First-principles data

compound	system	functional	remark	result
H3PO4-assisted hydrolysis of the Si–N bond in the silicon nitride cluster model Si(OH)3-NHSiF3 in aqueous solution	3 additional explicit water molecules, 1 M etchant, associative pathway, not the lowest path found	ωB97M-V/C-PCM//B3LYP-D4	this method missed its lab check; ωB97M-V's Si-N barriers are far below those from measured etch rates	Gibbs energy barrier at 25 °C (largest rise from the reactants or any minimum reached first) 91.5 kJ/mol
aqueous oxidation of the Ge-Si bond of Ge(OH)2-Si on an edge of a ten-atom cage cut from silicon and capped with H, as on a (100) face, with Si elsewhere (a cluster model of SiGe) by peracetic acid	1 M etchant, +3 explicit H2O, multi-step oxidation	ωB97M-V/SMD//B3LYP-D4	this method missed its lab check; ωB97M-V's barriers for Ge and SiGe are far above those from measured etch rates	Gibbs energy barrier at 25 °C (largest rise from the reactants or any minimum reached first) 92.0 kJ/mol; log10 of the Eyring rate per bond in s⁻¹ (25 °C, 1 mol/L of etchant) -3.3; log10 of the second-order Eyring rate constant per bond in L mol⁻¹ s⁻¹ (25 °C, dilute limit) -3.3
the aqueous cleavage of the Si-Si bond of SiH2(SiH3)-SiH3 (a cluster model of silicon) by water	2 further explicit waters, in pure water, direct path with no adduct	ωB97M-V/C-PCM//B3LYP-D4	this method missed its lab check	Gibbs energy barrier at 25 °C (largest rise from the reactants or any minimum reached first) 161.7 kJ/mol; log10 of the Eyring rate per bond in s⁻¹ (25 °C, in pure water) -15.5
Ti-O bond breaking by F⁻(aq) in TiO2 modeled as a Ti(OH)3-OTi(OH)3 cluster	6 additional explicit water molecules, 1 M etchant, alternative to the lowest pathway found, incoming group binds to the metal first	LC-ωPBE-D3(BJ)/SMD//B3LYP-D4	this method missed its lab check; the metal has fewer neighbors than in many solids, so may react far more easily than its film; the metal may hold too few waters; ωB97M-V's barriers on metals are below measured ones; forms with a further bridge, which can be much lower, were left out	Gibbs energy barrier at 25 °C (largest rise from the reactants or any minimum reached first) 38.7 kJ/mol
the aqueous cleavage of the Ge-Si bond of GeH2(OH)-SiH3 (a cluster model of SiGe) by NH2O⁻	3 further explicit waters, etchant at 1 mol/L, an alternative to the lowest path found, direct path with no adduct	r²SCAN-D4/SMD//B3LYP-D4	this method missed its lab check; rough, as a constrained structure stands in for a saddle; ωB97M-V's barriers for Ge and SiGe are far above those from measured etch rates	Gibbs energy barrier at 25 °C (largest rise from the reactants or any minimum reached first) 93.5 kJ/mol
aqueous-phase rupture of the Si-H bond of the Si model Si(SiH3)(OH)2-H by HF accompanied by H3O⁺	with 3 extra water molecules treated explicitly, 1 mol L⁻¹ preassembled etchant, via an associative pathway	DLPNO-CCSD(T)/CBS//B3LYP-D4 plus ωB97M-V/SMD solvation	this method missed its lab check	Gibbs energy barrier at 25 °C (largest rise from the reactants or any minimum reached first) 72.9 kJ/mol; log10 of the Eyring rate per bond in s⁻¹ (25 °C, 1 mol/L of preassociated etchant) 0.0
aqueous cleavage of the Si-C bond of Si(OH)3-CH2F (a cluster model of a low-k film, as made or after a plasma) by water	microsolvated by 3 additional waters, in pure water, associative channel, not the lowest located	DLPNO-CCSD(T)/CBS//B3LYP-D4 plus ωB97M-V/SMD solvation	this method missed its lab check	Gibbs energy barrier at 25 °C (largest rise from the reactants or any minimum reached first) 189.8 kJ/mol
the aqueous cleavage of the Si-C bond of Si(OH)F2-CH2SiH3 (a cluster model of SiC or SiCO) by two HF	3 further explicit waters, etchant at 1 mol/L, its parts already together, a second alternative to the lowest path found, associative path	LC-ωPBE-D3(BJ)/SMD//B3LYP-D4	this method missed its lab check	Gibbs energy barrier at 25 °C (largest rise from the reactants or any minimum reached first) 149.5 kJ/mol
splitting of Si(CH3)(OH)2–OSiH3 (a cluster mimicking low-k organosilica) at the Si–O bond by H3PO4 under aqueous conditions	1 M etchant, no further explicit water, direct path not via an adduct	DLPNO-CCSD(T)/CBS//B3LYP-D4 plus ωB97M-V/SMD solvation	this method missed its lab check	Gibbs energy barrier at 25 °C (largest rise from the reactants or any minimum reached first) 104.1 kJ/mol; log10 of the Eyring rate per bond in s⁻¹ (25 °C, 1 mol/L of etchant) -5.4
aqueous cleavage of the Si-O bond of Si(OH)3-OC2H5 (a cluster model of deposited SiO2) by water	microsolvated by 3 additional waters, in pure water, associative channel, not the lowest located	ωB97M-V/C-PCM//B3LYP-D4	this method missed its lab check	Gibbs energy barrier at 25 °C (largest rise from the reactants or any minimum reached first) 102.5 kJ/mol
aqueous oxidation of the Si-B bond of SiF3-BH3⁻ (a cluster model of boron-doped silicon) by peracetic acid	microsolvated by 3 additional waters, etchant at 1 mol L⁻¹, alternative to the lowest-energy path found, oxidation in a single step	ωB97M-V/SMD//B3LYP-D4	this method missed its lab check	Gibbs energy barrier at 25 °C (largest rise from the reactants or any minimum reached first) 118.2 kJ/mol
NH2O⁻ etching of the Si–As bond of SiH2(OH)–AsH2 in water, a cluster representation of arsenic-doped silicon	associative pathway, 3 additional explicit waters, etchant concentration 1 mol/L	ωB97M-V/C-PCM//B3LYP-D4	this method missed its lab check	Gibbs energy barrier at 25 °C (largest rise from the reactants or any minimum reached first) 39.1 kJ/mol; log10 of the Eyring rate per bond in s⁻¹ (25 °C, 1 mol/L of etchant) 5.9
aqueous-phase H3PO4 attack that cleaves the Ti–O bond of the Ti-silicate model cluster Ti(OSiH3)2(OH)-OSiH3	3 added explicit waters, c(etchant) = 1 mol/L, via initial addition of the new group to the metal	PBE0-D3(BJ)/SMD//B3LYP-D4	this method missed its lab check; rough, as its top isn't a saddle; the metal has fewer neighbors than in many solids, so may react far more easily than its film; the metal may hold too few waters; ωB97M-V's barriers on metals are below measured ones; forms with a further bridge, which can be much lower, were left out	Gibbs energy barrier at 25 °C (largest rise from the reactants or any minimum reached first) 36.8 kJ/mol; log10 of the Eyring rate per bond in s⁻¹ (25 °C, 1 mol/L of etchant) 6.3
splitting of the Si–Si linkage in Si(SiH3)3-SiH3 (a molecular model of silicon) by the combined action of HF and H3O⁺ in water	reactants plus 3 explicit H2O, preformed etchant complex conc. 1 M, direct non-adduct route	r²SCAN-D4/SMD//B3LYP-D4	this method missed its lab check	Gibbs energy barrier at 25 °C (largest rise from the reactants or any minimum reached first) 176.4 kJ/mol; log10 of the Eyring rate per bond in s⁻¹ (25 °C, 1 mol/L of preassociated etchant) -18.1
oxidation of the Si–H bond in SiF3-H by H2SO5 in aqueous solution	3 more explicit waters, c(etchant) = 1 mol/L, etchant preassembled, oxidation in multiple steps	PBE0-D3(BJ)/SMD//B3LYP-D4	this method missed its lab check	Gibbs energy barrier at 25 °C (largest rise from the reactants or any minimum reached first) 83.3 kJ/mol; log10 of the Eyring rate per bond in s⁻¹ (25 °C, 1 mol/L of preassociated etchant) -1.8
Ge-Ge bond cleavage by HF in the germanium cluster model Ge(GeH3)(OH)F-GeH3 in water	3 additional explicit water molecules, 1 M etchant, associative pathway, not the lowest path found	r²SCAN-D4/SMD//B3LYP-D4	this method missed its lab check; ωB97M-V's barriers for Ge and SiGe are far above those from measured etch rates	Gibbs energy barrier at 25 °C (largest rise from the reactants or any minimum reached first) 133.9 kJ/mol
aqueous-phase reaction of H2O with Ge(OH)F2-GeH3 (Ge cluster model) that breaks the Ge-Ge bond	alternative direct route with no adduct rather than the lowest route found, in neat water with 3 additional explicit waters	r²SCAN-D4/SMD//B3LYP-D4	this method missed its lab check; ωB97M-V's barriers for Ge and SiGe are far above those from measured etch rates	Gibbs energy barrier at 25 °C (largest rise from the reactants or any minimum reached first) 161.1 kJ/mol
hydrolysis of the Mo–O bond in the MoO3 cluster model MoO2(OH)-OMoO2OH by H2O in aqueous solution	no further explicit waters, etchant at 1 mol/L, hydrolysis	ωB97M-V/SMD//B3LYP-D4	this method missed its lab check; the metal has fewer neighbors than in many solids, so may react far more easily than its film; the metal may hold too few waters; ωB97M-V's barriers on metals are below measured ones; forms with a further bridge, which can be much lower, were left out	Gibbs energy barrier at 25 °C (largest rise from the reactants or any minimum reached first) 32.5 kJ/mol; log10 of the Eyring rate per bond in s⁻¹ (25 °C, in pure water) 7.1
Si-Si bond cleavage in Si(SiH3)F2-SiH3 (a cluster model of silicon) by OH⁻ in aqueous solution	associative pathway, 2 additional explicit waters, etchant concentration 1 mol/L	r²SCAN-D4/SMD//B3LYP-D4	this method missed its lab check	Gibbs energy barrier at 25 °C (largest rise from the reactants or any minimum reached first) 40.6 kJ/mol; log10 of the Eyring rate per bond in s⁻¹ (25 °C, 1 mol/L of etchant) 5.7
the aqueous cleavage of the Ge-H bond of GeH2(GeH3)-H (a cluster model of germanium) by HF2⁻ with NH4⁺	3 further explicit waters, etchant at 1 mol/L, its parts already together, direct path with no adduct	ωB97M-V/SMD//B3LYP-D4	this method missed its lab check; ωB97M-V's barriers for Ge and SiGe are far above those from measured etch rates	Gibbs energy barrier at 25 °C (largest rise from the reactants or any minimum reached first) 127.0 kJ/mol; log10 of the Eyring rate per bond in s⁻¹ (25 °C, 1 mol/L of preassociated etchant) -9.5
aqueous cleavage of the Zn-O bond of Zn(OH)(H2O)2-OIn(OH)2(H2O) (a cluster model of an oxide of In, Ga, Zn or Sn, such as IGZO or ITO) by water	pure-water hydrolysis, 3 explicit water molecules added	PBE0-D3(BJ)/SMD//B3LYP-D4	this method missed its lab check; the metal has fewer neighbors than in many solids, so may react far more easily than its film; the metal may hold too few waters; ωB97M-V's barriers on metals are below measured ones; forms with a further bridge, which can be much lower, were left out	Gibbs energy barrier at 25 °C (largest rise from the reactants or any minimum reached first) 42.1 kJ/mol; log10 of the Eyring rate per bond in s⁻¹ (25 °C, in pure water) 5.4
H2O2-induced oxidation in water of the Si–Ge linkage in a Si(OH)3–Ge(SiH3)3 cluster representing SiGe	1 M etchant, +3 explicit H2O, multi-step oxidation	ωB97M-V/SMD//B3LYP-D4	this method missed its lab check; ωB97M-V's barriers for Ge and SiGe are far above those from measured etch rates	Gibbs energy barrier at 25 °C (largest rise from the reactants or any minimum reached first) 86.1 kJ/mol; log10 of the Eyring rate per bond in s⁻¹ (25 °C, 1 mol/L of etchant) -2.3; log10 of the second-order Eyring rate constant per bond in L mol⁻¹ s⁻¹ (25 °C, dilute limit) -2.3
hydrolysis of the Si–Ge bond in the SiGe cluster model Si(GeH3)(OH)2-GeH3 by H2O in aqueous solution	alternative direct route with no adduct rather than the lowest route found, in neat water with 6 additional explicit waters	r²SCAN-D4/SMD//B3LYP-D4	this method missed its lab check; ωB97M-V's barriers for Ge and SiGe are far above those from measured etch rates	Gibbs energy barrier at 25 °C (largest rise from the reactants or any minimum reached first) 60.9 kJ/mol
H2O2-induced oxidation in water of the In–P linkage in an In(OH)2(H2O)–PH2 cluster representing InP	no further explicit waters, etchant at 1 mol/L, an alternative to the lowest path found, multistep oxidation	LC-ωPBE-D3(BJ)/SMD//B3LYP-D4	this method missed its lab check; the vibrations don't confirm a saddle; the metal has fewer neighbors than in many solids, so may react far more easily than its film; the metal may hold too few waters; ωB97M-V's barriers on metals are below measured ones	Gibbs energy barrier at 25 °C (largest rise from the reactants or any minimum reached first) 151.8 kJ/mol
breaking of the Si-O bond of Si(NH2)3-OSiH3 by HF together with HCl in water (silicon oxynitride cluster model)	with 3 extra water molecules treated explicitly, 1 mol L⁻¹ preassembled etchant, via an associative pathway	PBE0-D3(BJ)/SMD//B3LYP-D4	this method missed its lab check; probably overstates the barrier, as another protonated group would leave first	Gibbs energy barrier at 25 °C (largest rise from the reactants or any minimum reached first, even off the path) 99.7 kJ/mol; log10 of the Eyring rate per bond in s⁻¹ (25 °C, 1 mol/L of preassociated etchant) -4.7
Si–N bond cleavage in Si(NH2)3-N(SiH3)2 (a silicon nitride cluster model) by HF2⁻ with NH4⁺ in aqueous solution	with 3 extra water molecules treated explicitly, 1 mol L⁻¹ preassembled etchant, via an associative pathway	ωB97M-V/C-PCM//B3LYP-D4	this method missed its lab check; probably overstates the barrier, as another protonated group would leave first; a lower path may exist; ωB97M-V's Si-N barriers are far below those from measured etch rates	Gibbs energy barrier at 25 °C (largest rise from the reactants or any minimum reached first, even off the path) 93.7 kJ/mol; log10 of the Eyring rate per bond in s⁻¹ (25 °C, 1 mol/L of preassociated etchant) -3.6
Ge–H bond of GeH2(SiH3)–H, a SiGe cluster model, cleaved by F⁻ with NH4⁺ in water	reactants plus 3 explicit H2O, preformed etchant complex conc. 1 M, direct non-adduct route	r²SCAN-D4/SMD//B3LYP-D4	this method missed its lab check; ωB97M-V's barriers for Ge and SiGe are far above those from measured etch rates	Gibbs energy barrier at 25 °C (largest rise from the reactants or any minimum reached first) 129.6 kJ/mol; log10 of the Eyring rate per bond in s⁻¹ (25 °C, 1 mol/L of preassociated etchant) -9.9
aqueous cleavage of the Si-C bond of SiF3-CH2SiH3 (a cluster model of SiC or SiCO) by F⁻ with NH4⁺	with 3 extra water molecules treated explicitly, 1 mol L⁻¹ preassembled etchant, via an associative pathway	ωB97M-V/SMD//B3LYP-D4	this method missed its lab check	Gibbs energy barrier at 25 °C (largest rise from the reactants or any minimum reached first, even off the path) 121.4 kJ/mol; log10 of the Eyring rate per bond in s⁻¹ (25 °C, 1 mol/L of preassociated etchant) -8.5
H2O2-induced oxidation in water of the Ga–P linkage in a Ga(OH)2(H2O)–PH2 cluster representing GaP	1 M etchant, +4 explicit H2O, multi-step oxidation	ωB97M-V/C-PCM//B3LYP-D4	this method missed its lab check; probably too high, as this functional overestimates saddles with a long O-O bond; the metal has fewer neighbors than in many solids, so may react far more easily than its film; the metal may hold too few waters; ωB97M-V's barriers on metals are below measured ones	Gibbs energy barrier at 25 °C (largest rise from the reactants or any minimum reached first) 109.7 kJ/mol; log10 of the Eyring rate per bond in s⁻¹ (25 °C, 1 mol/L of etchant) -6.4
breaking of the Al-N bond in a cluster model of AlN, AlCl2(H2O)-NHAl(OH)2(H2O), on reaction with HF2⁻ in the aqueous phase	3 added explicit waters, c(etchant) = 1 mol/L, via initial addition of the new group to the metal	ωB97M-V/C-PCM//B3LYP-D4	this method missed its lab check; the metal has fewer neighbors than in many solids, so may react far more easily than its film; the metal may hold too few waters; ωB97M-V's barriers on metals are below measured ones; forms with a further bridge, which can be much lower, were left out	Gibbs energy barrier at 25 °C (largest rise from the reactants or any minimum reached first) 36.0 kJ/mol; log10 of the Eyring rate per bond in s⁻¹ (25 °C, 1 mol/L of etchant) 6.5
acidic hydrolysis of the SiC or SiCO cluster model SiF3-CH2CH2SiH3 at its Si–C bond by H3O⁺ in the aqueous phase	associative pathway, 3 additional explicit waters, etchant concentration 1 mol/L	r²SCAN-D4/SMD//B3LYP-D4	this method missed its lab check; probably too high, as the hydronium must stay beside the bond	Gibbs energy barrier at 25 °C (largest rise from the reactants or any minimum reached first) 161.1 kJ/mol; log10 of the Eyring rate per bond in s⁻¹ (25 °C, 1 mol/L of etchant) -15.4
the aqueous cleavage of the Si-Si bond of SiH(SiH3)2-SiH3 (a cluster model of silicon) by water	no further explicit waters, etchant at 1 mol/L, direct path with no adduct	ωB97M-V/C-PCM//B3LYP-D4	this method missed its lab check	Gibbs energy barrier at 25 °C (largest rise from the reactants or any minimum reached first) 183.6 kJ/mol; log10 of the Eyring rate per bond in s⁻¹ (25 °C, in pure water) -19.4